Computed values

hexagonal AlNbO3 [P-6m2]
functional: r2SCAN, quasi-harmonic to first order
r2SCAN-calculated average linear thermal expansivity at T = 300 K: 5.0 ×10⁻⁶ K⁻¹
average linear thermal expansion coefficient from 300 to 1000 K calculated with r2SCAN: 6.5 ×10⁻⁶ K⁻¹
mode-averaged Grüneisen parameter at 300 K calculated with the r²SCAN functional: 1.31
r2SCAN thermal pressure coefficient at 300 K: 3.60 MPa/K
linear thermal expansion coefficient along the a axis at 300 K (r2SCAN): 2.5 ×10⁻⁶ K⁻¹
linear thermal expansion coefficient along the b axis at 300 K (r2SCAN): 2.5 ×10⁻⁶ K⁻¹

rhombohedral YNbN2 [R3m]
functional: r2SCAN, quasi-harmonic to first order
r2SCAN-calculated average linear thermal expansivity at T = 300 K: 5.5 ×10⁻⁶ K⁻¹
average linear thermal expansion coefficient from 300 to 1000 K calculated with r2SCAN: 6.6 ×10⁻⁶ K⁻¹
mode-averaged Grüneisen parameter at 300 K calculated with the r²SCAN functional: 1.49
r2SCAN thermal pressure coefficient at 300 K: 3.80 MPa/K

rhombohedral Si6BAs [R3m]
functional: r2SCAN, quasi-harmonic to first order
r2SCAN-calculated average linear thermal expansivity at T = 300 K: 3.8 ×10⁻⁶ K⁻¹
average linear thermal expansion coefficient from 300 to 1000 K calculated with r2SCAN: 5.0 ×10⁻⁶ K⁻¹
mode-averaged Grüneisen parameter at 300 K calculated with the r²SCAN functional: 0.64
r2SCAN thermal pressure coefficient at 300 K: 1.13 MPa/K

rhombohedral MgAl2O4 [R-3]
functional: r2SCAN, quasi-harmonic to first order
r2SCAN-calculated average linear thermal expansivity at T = 300 K: 1.1 ×10⁻⁶ K⁻¹
average linear thermal expansion coefficient from 300 to 1000 K calculated with r2SCAN: 2.8 ×10⁻⁶ K⁻¹
mode-averaged Grüneisen parameter at 300 K calculated with the r²SCAN functional: 0.19
r2SCAN thermal pressure coefficient at 300 K: 0.43 MPa/K
lab value: MgAl2O4 (Fd-3m): linear thermal expansion coefficient 7.45 10⁻⁶/K; MgAl2O4 (fcc, Fd-3m): Grüneisen parameter 1.41 (high-temperature value, thermal expansion)

orthorhombic MnNiAl2 [Pmma]
functional: r2SCAN, quasi-harmonic to first order
r2SCAN-calculated average linear thermal expansivity at T = 300 K: 12.4 ×10⁻⁶ K⁻¹
average linear thermal expansion coefficient from 300 to 1000 K calculated with r2SCAN: 13.4 ×10⁻⁶ K⁻¹
mode-averaged Grüneisen parameter at 300 K calculated with the r²SCAN functional: 1.47
r2SCAN thermal pressure coefficient at 300 K: 4.27 MPa/K

rhombohedral Y3RuO6 [R-3]
functional: r2SCAN, quasi-harmonic to first order
r2SCAN-calculated average linear thermal expansivity at T = 300 K: 8.7 ×10⁻⁶ K⁻¹
average linear thermal expansion coefficient from 300 to 1000 K calculated with r2SCAN: 10.0 ×10⁻⁶ K⁻¹
mode-averaged Grüneisen parameter at 300 K calculated with the r²SCAN functional: 1.68
r2SCAN thermal pressure coefficient at 300 K: 4.25 MPa/K

zinc-blende BeO
functional: r2SCAN, quasi-harmonic to first order
r2SCAN-calculated average linear thermal expansivity at T = 300 K: 4.7 ×10⁻⁶ K⁻¹
average linear thermal expansion coefficient from 300 to 1000 K calculated with r2SCAN: 8.0 ×10⁻⁶ K⁻¹
mode-averaged Grüneisen parameter at 300 K calculated with the r²SCAN functional: 1.00
r2SCAN thermal pressure coefficient at 300 K: 3.04 MPa/K
lab value: BeO (P63mc): Grüneisen parameter 1.19 (298 K); BeO (wurtzite, P63mc): linear thermal expansion coefficient 9 10⁻⁶/K (ceramic)

tetragonal Sc2IrO6 [P42/mnm]
functional: r2SCAN, quasi-harmonic to first order
r2SCAN-calculated average linear thermal expansivity at T = 300 K: 4.3 ×10⁻⁶ K⁻¹
average linear thermal expansion coefficient from 300 to 1000 K calculated with r2SCAN: 5.7 ×10⁻⁶ K⁻¹
mode-averaged Grüneisen parameter at 300 K calculated with the r²SCAN functional: 0.91
r2SCAN thermal pressure coefficient at 300 K: 2.44 MPa/K

BeAl2O4 [Pnma]
functional: r2SCAN, quasi-harmonic to first order
r2SCAN-calculated average linear thermal expansivity at T = 300 K: 5.7 ×10⁻⁶ K⁻¹
average linear thermal expansion coefficient from 300 to 1000 K calculated with r2SCAN: 8.0 ×10⁻⁶ K⁻¹
mode-averaged Grüneisen parameter at 300 K calculated with the r²SCAN functional: 1.29
r2SCAN thermal pressure coefficient at 300 K: 3.90 MPa/K
lab value: linear thermal expansion coefficient 6 10⁻⁶/K (chrysoberyl, principal axis 1), Grüneisen parameter 1.272 (olivine, 298 K, ultrasonic pulse)

cubic ScVCrSn [F-43m]
functional: r2SCAN, quasi-harmonic to first order
r2SCAN-calculated average linear thermal expansivity at T = 300 K: 11.8 ×10⁻⁶ K⁻¹
average linear thermal expansion coefficient from 300 to 1000 K calculated with r2SCAN: 12.3 ×10⁻⁶ K⁻¹
mode-averaged Grüneisen parameter at 300 K calculated with the r²SCAN functional: 1.54
r2SCAN thermal pressure coefficient at 300 K: 3.28 MPa/K

rhombohedral YTh4N5 [R-3m]
functional: r2SCAN, quasi-harmonic to first order
r2SCAN-calculated average linear thermal expansivity at T = 300 K: 7.3 ×10⁻⁶ K⁻¹
average linear thermal expansion coefficient from 300 to 1000 K calculated with r2SCAN: 8.0 ×10⁻⁶ K⁻¹
mode-averaged Grüneisen parameter at 300 K calculated with the r²SCAN functional: 1.74
r2SCAN thermal pressure coefficient at 300 K: 3.85 MPa/K

rutile CrO2 [P42/mnm]
functional: r2SCAN, quasi-harmonic to first order
r2SCAN-calculated average linear thermal expansivity at T = 300 K: 5.8 ×10⁻⁶ K⁻¹
average linear thermal expansion coefficient from 300 to 1000 K calculated with r2SCAN: 7.6 ×10⁻⁶ K⁻¹
mode-averaged Grüneisen parameter at 300 K calculated with the r²SCAN functional: 1.35
r2SCAN thermal pressure coefficient at 300 K: 4.27 MPa/K
lab value: linear thermal expansion coefficient -10.3 10⁻⁶/K (along c, 298 to 563 K)

monoclinic CaThNb2O8 [C2]
functional: r2SCAN, quasi-harmonic to first order
r2SCAN-calculated average linear thermal expansivity at T = 300 K: 13.0 ×10⁻⁶ K⁻¹
mode-averaged Grüneisen parameter at 300 K calculated with the r²SCAN functional: 1.84
r2SCAN thermal pressure coefficient at 300 K: 4.48 MPa/K
linear thermal expansion coefficient along the a axis at 300 K (r2SCAN): -7.7 ×10⁻⁶ K⁻¹
linear thermal expansion coefficient along the b axis at 300 K (r2SCAN): 16.4 ×10⁻⁶ K⁻¹
αc (300 K, r²SCAN): 26.1 ×10⁻⁶ K⁻¹

trigonal Li3Ag2F4 [P-3m1]
functional: r2SCAN, quasi-harmonic to first order
r2SCAN-calculated average linear thermal expansivity at T = 300 K: 31.3 ×10⁻⁶ K⁻¹
mode-averaged Grüneisen parameter at 300 K calculated with the r²SCAN functional: 2.12
r2SCAN thermal pressure coefficient at 300 K: 7.36 MPa/K

β-TaON [P21/c]
functional: r2SCAN, quasi-harmonic to first order
r2SCAN-calculated average linear thermal expansivity at T = 300 K: 4.5 ×10⁻⁶ K⁻¹
average linear thermal expansion coefficient from 300 to 1000 K calculated with r2SCAN: 5.7 ×10⁻⁶ K⁻¹
mode-averaged Grüneisen parameter at 300 K calculated with the r²SCAN functional: 1.40
r2SCAN thermal pressure coefficient at 300 K: 3.85 MPa/K

Tb4PtGa12 [Im-3m]
functional: r2SCAN, quasi-harmonic to first order
r2SCAN-calculated average linear thermal expansivity at T = 300 K: 14.9 ×10⁻⁶ K⁻¹
average linear thermal expansion coefficient from 300 to 1000 K calculated with r2SCAN: 15.4 ×10⁻⁶ K⁻¹
mode-averaged Grüneisen parameter at 300 K calculated with the r²SCAN functional: 1.82
r2SCAN thermal pressure coefficient at 300 K: 3.93 MPa/K

orthorhombic BaBO3 [Pnma]
functional: r2SCAN, quasi-harmonic to first order
r2SCAN-calculated average linear thermal expansivity at T = 300 K: 10.8 ×10⁻⁶ K⁻¹
average linear thermal expansion coefficient from 300 to 1000 K calculated with r2SCAN: 11.6 ×10⁻⁶ K⁻¹
mode-averaged Grüneisen parameter at 300 K calculated with the r²SCAN functional: 0.87
r2SCAN thermal pressure coefficient at 300 K: 1.66 MPa/K

orthorhombic Nd4Zn12PbSnGe4 [Pmm2]
functional: r2SCAN, quasi-harmonic to first order
r2SCAN-calculated average linear thermal expansivity at T = 300 K: 18.8 ×10⁻⁶ K⁻¹
mode-averaged Grüneisen parameter at 300 K calculated with the r²SCAN functional: 2.06
r2SCAN thermal pressure coefficient at 300 K: 4.20 MPa/K

tetragonal Zn3GeP2Se2 [P-4m2]
functional: r2SCAN+rVV10, quasi-harmonic to first order
r2SCAN-calculated average linear thermal expansivity at T = 300 K: 6.5 ×10⁻⁶ K⁻¹
average linear thermal expansion coefficient from 300 to 1000 K calculated with r2SCAN: 7.2 ×10⁻⁶ K⁻¹
mode-averaged Grüneisen parameter at 300 K calculated with the r²SCAN functional: 0.82
r2SCAN thermal pressure coefficient at 300 K: 1.47 MPa/K
linear thermal expansion coefficient along the a axis at 300 K (r2SCAN): 6.0 ×10⁻⁶ K⁻¹
linear thermal expansion coefficient along the b axis at 300 K (r2SCAN): 6.0 ×10⁻⁶ K⁻¹

monoclinic Er2O2(SO4) [C2/c]
functional: r2SCAN, quasi-harmonic to first order
r2SCAN-calculated average linear thermal expansivity at T = 300 K: 10.4 ×10⁻⁶ K⁻¹
average linear thermal expansion coefficient from 300 to 1000 K calculated with r2SCAN: 11.7 ×10⁻⁶ K⁻¹
mode-averaged Grüneisen parameter at 300 K calculated with the r²SCAN functional: 1.70
r2SCAN thermal pressure coefficient at 300 K: 4.29 MPa/K

WC-type VN
functional: r2SCAN, quasi-harmonic to first order
r2SCAN-calculated average linear thermal expansivity at T = 300 K: 4.8 ×10⁻⁶ K⁻¹
average linear thermal expansion coefficient from 300 to 1000 K calculated with r2SCAN: 6.5 ×10⁻⁶ K⁻¹
mode-averaged Grüneisen parameter at 300 K calculated with the r²SCAN functional: 1.54
r2SCAN thermal pressure coefficient at 300 K: 4.95 MPa/K
lab value: VN (Fm-3m): linear thermal expansion coefficient 8.1 10⁻⁶/K (293 to 1373 K, porosity 4.5%)

orthorhombic LiMn2Te3 [Imm2]
functional: r2SCAN, quasi-harmonic to first order
r2SCAN-calculated average linear thermal expansivity at T = 300 K: 6.8 ×10⁻⁶ K⁻¹
average linear thermal expansion coefficient from 300 to 1000 K calculated with r2SCAN: 8.0 ×10⁻⁶ K⁻¹
mode-averaged Grüneisen parameter at 300 K calculated with the r²SCAN functional: 0.47
r2SCAN thermal pressure coefficient at 300 K: 0.60 MPa/K

hexagonal TiTa3Al3 [P-6m2]
functional: r2SCAN, quasi-harmonic to first order
r2SCAN-calculated average linear thermal expansivity at T = 300 K: 7.7 ×10⁻⁶ K⁻¹
average linear thermal expansion coefficient from 300 to 1000 K calculated with r2SCAN: 8.2 ×10⁻⁶ K⁻¹
mode-averaged Grüneisen parameter at 300 K calculated with the r²SCAN functional: 1.63
r2SCAN thermal pressure coefficient at 300 K: 3.76 MPa/K

BeGaBO4 [I-4]
functional: r2SCAN, quasi-harmonic to first order
r2SCAN-calculated average linear thermal expansivity at T = 300 K: 3.8 ×10⁻⁶ K⁻¹
average linear thermal expansion coefficient from 300 to 1000 K calculated with r2SCAN: 6.2 ×10⁻⁶ K⁻¹
mode-averaged Grüneisen parameter at 300 K calculated with the r²SCAN functional: 0.69
r2SCAN thermal pressure coefficient at 300 K: 1.89 MPa/K